Within DFT (r2SCAN), a neutral native oxygen interstitial (O_i) in trigonal Sr3NbFe2O9 (P-3m1) (45-atom supercell, referenced to the pure elements) is found to have a formation energy of 1.46 eV.
Within OFR2, tetragonal MoCo2Pt (I-4m2) (remark: doubtful: it includes the strain energy of another functional's geometry) is found to have a formation enthalpy of -0.10 eV atom⁻¹.
Within DFT (r2SCAN), orthorhombic SrPtSb2 (Cmcm) is found to have a density of states N(E) averaged over approximately EF ± 0.4 eV of 0.349 states/eV per atom.
The (101) surface of LiYF4 (I41/a) (9.3 Å film) was studied in BEEF-vdW (remark: doubtful: the cell's symmetry or starting geometry may have kept it from a lower structure), where its ionization potential equals 8.32 eV.
Within PET-OMat-S (machine-learned potential), Hf2ZrNi3Ga3 (Amm2) is found to have a bulk modulus B0 of 142 GPa.
Rh substituting for Hf (10-fold site) in Hf3Te2 (I4/mmm) (1 in 15) was studied in BEEF-vdW, where its density of states N(E) averaged over approximately EF ± 0.4 eV equals 0.611 states/eV per atom.
Within hybrid DFT (HSE06), the (100) face of tetragonal Rh4Pt (I4/m) (slab thickness = 9.0 Å) is found to have an E_vac − EF of 4.91 eV.
cubic ruthenium (Fm-3m) was studied in DFT (r2SCAN), where its density of states N(E) averaged over approximately EF ± 0.2 eV equals 1.035 states/eV per atom and its average Fermi velocity equals 7.098 10⁵ m/s.